{"compound": "Cs3OF", "space_group": "P21/m", "method": "r2SCAN+rVV10 shifted to the HSE06 gap", "calculated absorption threshold measured from the band-gap energy [eV]": 0.34, "photon energy at which the direct absorption coefficient reaches 10 μm⁻¹ [eV]": 3.54, "α at 589 nm (direct transitions only) [per μm]": 0.00, "ideal solar cell efficiency for a 0.5 μm thick absorber with direct absorption only [%]": 4.9}
{"compound": "triclinic SrCa7Mn6Cr2O23", "space_group": "P1", "method": "r2SCAN+U shifted to the HSE06 gap", "calculated absorption threshold measured from the band-gap energy [eV]": 0.04, "photon energy at which the direct absorption coefficient reaches 10 μm⁻¹ [eV]": 1.73, "α at 589 nm (direct transitions only) [per μm]": 2.5, "ideal solar cell efficiency for a 0.5 μm thick absorber with direct absorption only [%]": 27.4}
{"compound": "orthorhombic LiAuS", "space_group": "Fddd", "method": "r2SCAN shifted to the HSE06 gap + SOC", "calculated absorption threshold measured from the band-gap energy [eV]": 0.26, "photon energy at which the direct absorption coefficient reaches 10 μm⁻¹ [eV]": 3.05, "α at 589 nm (direct transitions only) [per μm]": 0.87, "ideal solar cell efficiency for a 0.5 μm thick absorber with direct absorption only [%]": 18.5}
{"compound": "monoclinic CsCuPSe3", "space_group": "P2_1/c", "method": "r2SCAN+rVV10 shifted to the HSE06 gap", "calculated absorption threshold measured from the band-gap energy [eV]": 0.39, "photon energy at which the direct absorption coefficient reaches 10 μm⁻¹ [eV]": 3.28, "α at 589 nm (direct transitions only) [per μm]": 0.00, "ideal solar cell efficiency for a 0.5 μm thick absorber with direct absorption only [%]": 8.1}